Computed values

α-cristobalite SiO2(101) with 4.9 single silanols per nm², band of the O-H stretch of weakly hydrogen-bonded OH bonded to Si (the higher in wavenumber of 2 such; 2 modes per cell) at the reacting site before the step O-H* + RuCp2 → O-Ru(C5H5)* + CpH, 1.6 nm² cell; DFT-PBEsol (remark: not checked against measurements); IR intensity per cell with the field normal to the surface: 3.4 km/mol